DFT results

According to r2SCAN+rVV10, the clean Al(100) surface after uptake of 6.3 H atoms/nm² (1.27 nm^2 surface supercell) (remark: from a provisional projection) has a mean ICOHP per H–Al bond, added H with 2 Al neighbours of -3.19 eV and an avg. H-Al bond order from ICOBI, added H on 2 Al of 0.40.

According to r2SCAN+rVV10, initially bare AlN(10-10), after adsorbing 13.0 H per nm² (0.93 nm² cell) (remark: from a provisional projection) has a mean ICOHP per H–Al bond, added H with 1 Al neighbours of -5.65 eV and an avg. H-Al bond order from ICOBI, added H on 1 Al of 0.83.